Calculated properties

optB88-vdW//rev-vdW-DF2 predicts that the AlI/Mo(321) adsorption system (remark: the same calculation in rev-vdW-DF2 missed its lab check on binding energies) has a harmonic Gibbs free energy of adsorption at 10 Pa and 200 °C of -2.70 eV, a harmonic Gibbs free energy of adsorption at 10 Pa and 300 °C of -2.45 eV and a harmonic Gibbs free energy of adsorption at 10 Pa and 400 °C of -2.20 eV.